Task: estimate the r2SCAN meta-GGA result for MgAl2Se4 (P-42m, No. 111).
Answer: elastic constant C33 59.77 GPa, elastic constant C44 26.08 GPa, Poisson's ratio (Hill average) 0.284, longitudinal speed of sound in a polycrystal 4.482 km/s, transverse speed of sound in a polycrystal 2.461 km/s and elastic Debye temperature 278.5 K

Q: What does rVV10 give for Ge2NiCl6 (P-3)?
A: The elastic constant C33 is 19.58 GPa, the elastic constant C44 is 4.48 GPa, the largest spin moment on one atom is 1.499 μB and the Poisson's ratio (Hill average) is 0.299.

Q: What does DFT (PBEsol) give for LaRu2Zn2C (P4/mmm, No. 123)?
A: The elastic constant C33 is 240.4 GPa, the elastic constant C44 is 75.76 GPa, the Poisson's ratio (Hill average) is 0.259, the longitudinal speed of sound in a polycrystal is 5.777 km/s, the transverse speed of sound in a polycrystal is 3.296 km/s and the elastic Debye temperature is 438.0 K.

Task: estimate the DFT (PBEsol) result for V3C2Si (P63/mmc, No. 194).
Answer: elastic constant C33 407.1 GPa, elastic constant C44 185.0 GPa, Poisson's ratio (Hill average) 0.257, longitudinal speed of sound in a polycrystal 8.777 km/s, transverse speed of sound in a polycrystal 5.019 km/s and elastic Debye temperature 763.9 K

Q: What does DFT (PBEsol) give for GaAl2P2Sb (I-4m2)?
A: The elastic constant C33 is 109.9 GPa, the elastic constant C44 is 47.96 GPa, the Poisson's ratio (Hill average) is 0.270, the Vickers hardness (empirical estimate) is 5.924 GPa, the longitudinal speed of sound in a polycrystal is 5.806 km/s and the transverse speed of sound in a polycrystal is 3.259 km/s.

Q: What does DFT-LDA give for CsMgSbBr6 (P312)?
A: The elastic constant C33 is 16.53 GPa, the elastic constant C44 is 7.30 GPa, the Poisson's ratio (Hill average) is 0.362, the longitudinal speed of sound in a polycrystal is 2.464 km/s, the transverse speed of sound in a polycrystal is 1.147 km/s and the elastic Debye temperature is 116.0 K.

Q: What does DFT (PBEsol) give for MgYAg2Si2 (P-3m1, No. 164)?
A: The elastic constant C33 is 120.2 GPa, the elastic constant C44 is 40.33 GPa, the Drude plasma energy (mean over directions) is 5.094 eV, the Drude plasma energy (in the basal plane) is 4.751 eV, the Drude plasma energy (along c) is 5.719 eV and the resistivity times mean free path, ρλ (mean over directions) is 15.02 10⁻¹⁶ Ω m².

Q: What does DFT (PBEsol) give for Al2S2Te (I41md, No. 109)?
A: The elastic constant C33 is 52.06 GPa, the elastic constant C44 is 21.83 GPa, the highest zone-centre vibration of the computed cell is 474.6 cm⁻¹, the Poisson's ratio (Hill average) is 0.209, the longitudinal speed of sound in a polycrystal is 4.082 km/s and the transverse speed of sound in a polycrystal is 2.475 km/s.

Task: estimate the DFT (PBEsol) result for Zr3Nb2WN6 (P3m1, No. 156).
Answer: elastic constant C33 554.9 GPa, elastic constant C44 127.0 GPa, Poisson's ratio (Hill average) 0.283, longitudinal speed of sound in a polycrystal 7.447 km/s, transverse speed of sound in a polycrystal 4.098 km/s and elastic Debye temperature 612.2 K

Q: What does DFT (PBEsol) give for LaRu2In2B (P4/mmm, No. 123)?
A: The elastic constant C33 is 215.7 GPa, the elastic constant C44 is 72.54 GPa, the Drude plasma energy (mean over directions) is 2.629 eV, the Drude plasma energy (in the basal plane) is 2.388 eV, the Drude plasma energy (along c) is 3.056 eV and the resistivity times mean free path, ρλ (mean over directions) is 29.68 10⁻¹⁶ Ω m².

Q: What does PBEsol+D3 give for Ag3SeF (R3, No. 146) (remark: doubtful: it relaxed to a cell whose proportions differ from the given one's by over 8%)?
A: The elastic constant C33 is 90.68 GPa, the elastic constant C44 is 5.90 GPa, the Poisson's ratio (Hill average) is 0.459, the longitudinal speed of sound in a polycrystal is 3.356 km/s, the transverse speed of sound in a polycrystal is 0.925 km/s and the elastic Debye temperature is 120.0 K.

Q: What does DFT (PBEsol) give for KHgInBr6 (P312, No. 149)?
A: The elastic constant C33 is 11.17 GPa, the elastic constant C44 is 5.09 GPa, the Poisson's ratio (Hill average) is 0.355, the longitudinal speed of sound in a polycrystal is 2.073 km/s, the transverse speed of sound in a polycrystal is 0.983 km/s and the elastic Debye temperature is 101.2 K.

Task: estimate the DFT (PBEsol) result for NbPt3 (P63/mmc, No. 194).
Answer: elastic constant C33 449.3 GPa, elastic constant C44 75.95 GPa, highest zone-centre vibration of the computed cell 190.0 cm⁻¹, Poisson's ratio (Hill average) 0.329, longitudinal speed of sound in a polycrystal 4.835 km/s and transverse speed of sound in a polycrystal 2.440 km/s

Task: estimate the DFT (PBEsol) result for MoCdInF6 (P312, No. 149).
Answer: elastic constant C33 23.62 GPa, elastic constant C44 9.85 GPa, largest spin moment on one atom 1.903 μB, Poisson's ratio (Hill average) 0.362, longitudinal speed of sound in a polycrystal 3.054 km/s and transverse speed of sound in a polycrystal 1.419 km/s

Task: estimate the DFT (PBEsol) result for NaNbO2 (P63/mmc, No. 194).
Answer: elastic constant C33 298.1 GPa, elastic constant C44 50.79 GPa, Poisson's ratio (Hill average) 0.246, longitudinal speed of sound in a polycrystal 7.051 km/s, transverse speed of sound in a polycrystal 4.090 km/s and elastic Debye temperature 607.5 K

Q: What does DFT (PBEsol) give for Ni2AgSn2 (P3m1)?
A: The elastic constant C33 is 214.9 GPa, the elastic constant C44 is 49.46 GPa, the Drude plasma energy (mean over directions) is 4.903 eV, the Drude plasma energy (in the basal plane) is 5.410 eV, the Drude plasma energy (along c) is 3.685 eV and the resistivity times mean free path, ρλ (mean over directions) is 14.08 10⁻¹⁶ Ω m².